{"compound": "CuTe2I", "space_group": "P2_1/c", "system": "+6.75% shear strain between [001] and [010]", "method": "r²SCAN", "remark": "doubtful", "conduction-band effective mass [m_0]": 0.79}
{"compound": "In5AlP6", "space_group": "Cm", "system": "+3% uniaxial strain along [001], other dimensions held", "method": "PBEsol", "conduction-band effective mass [m_0]": 0.06}
{"compound": "Li3LaPAs", "space_group": "P3m1", "method": "PBE", "conduction-band effective mass [m_0]": 0.30}
{"compound": "PbMgSeTe", "space_group": "R3m", "method": "r²SCAN", "remark": "doubtful", "conduction-band effective mass [m_0]": 0.23}